Al2SeO6 (Pnnm), holes
functional: r2SCAN with spin–orbit coupling
thermoelectric power at 600 K and a carrier density of 1e+18 cm⁻³: 677 uV/K
thermoelectric power at 600 K and a carrier density of 1e+19 cm⁻³: 479 uV/K
thermoelectric power at 600 K and a carrier density of 1e+20 cm⁻³: 284 uV/K
thermoelectric power at 600 K and a carrier density of 1e+21 cm⁻³: 114 uV/K